Calculated properties

optB88-vdW run on Co3Pt4Cu(110) surface in P4/mmm, 5.7-Å-thick slab finished: work function = 5.2 eV